Computed values

alpha-trimagnesium dibismuthide
functional: r²SCAN
volume: 28.0 Å³/atom

PtPdSe4 (space group P21/c, #14), substitutional gold on the palladium site, 1 in 4
functional: GGA-PBEsol
remark: doubtful: it includes the strain energy of another functional's geometry
substitution energy: 1.08 eV

(110)-oriented ScTaGe4 surface (space group F222, #22), 4.5 Å film
functional: GGA-PBE
surface energy: 1.01 J/m2

NiCu2Al4 (space group R3m, #160)
functional: MACE-MPA-0 (machine-learned potential)
bulk modulus: 106 GPa

(100)-oriented InGaSb2 surface (space group Pmn21, #31), 4.5 Å film
functional: PET-OMat-S (machine-learned potential)
surface energy: 0.33 J/m2

B2 LuAu (space group Pm-3m), (110) surface, 15.0 Å film
functional: GGA-PBE
theoretical band gap: 0.00 eV
experiment: bulk LuAu (CsCl type, Pm-3m): band gap 0 eV (a metal, no gap)

copper chromium diselenide (CuCrSe2) (space group R3m, #160), (11-20) facet, 7.3 Å film
functional: LDA
net moment: 0.75 μB/atom

MgCdSnGeO6 (space group R3, #146)
functional: GGA-PBEsol
mean electronic relative permittivity: 4.639
long-wavelength refractive index (mean over directions): 2.154

Li2TaNbO6 (space group R3), neutral Li-on-Ta antisite, 40-atom cell
functional: RPBE
net spin moment of the cell: 4 μB
largest spin moment on one atom: 0.829 μB

Ti3CN2 (space group P-3m1, #164)
functional: GGA-PBEsol
lattice constant a: 2.995 Å
lattice constant c: 7.332 Å

bismuth oxyselenide (Bi2O2Se) (space group I4/mmm, #139), (101) facet, 7.5 Å film
functional: PBE+D3(BJ)
ionization energy: 4.74 eV
experiment: Bi2O2Se (I4/mmm): ionisation energy 5.1 eV (n-type, valence band level)

CdMgTe2 (space group P3m1, #156), neutral tellurium-site vacancy (next to 3 Cd and 1 Mg), 36-atom cell, from the pure elements
functional: PBE+D3(BJ)
remark: doubtful: it includes the strain energy of another functional's geometry
defect formation energy: 2.60 eV